When the gas-phase dissociation Ga(O)Me → GaMe + O is calculated with ωB97M-V//ωB97X-D3(BJ) (remark: not checked against measurements), the bond dissociation energy at 0 K is 4.23 eV.

When the gas-phase dissociation AuCl(CNMe) → Au(CNMe) + Cl (CNMe: methyl isocyanide) is calculated with B2GP-PLYP-D3(BJ)//ωB97X-D3(BJ) (remark: not checked against measurements), the bond dissociation energy at 0 K is 4.79 eV.

We ran PBE0-D3(BJ)//ωB97X-D3(BJ) on RhO(OH) → RhO + OH (gas phase) (remark: not checked against measurements) and found that its bond dissociation energy at 0 K is 3.04 eV.

We ran PBE0-D3(BJ)//ωB97X-D3(BJ) on the gas-phase dissociation tfac → CH3C(O)CHCCF3 + O (parent molecule: the neutral radical of the trifluoroacetylacetonato ligand) (remark: not checked against measurements) and found that its bond dissociation energy at 0 K is 5.44 eV.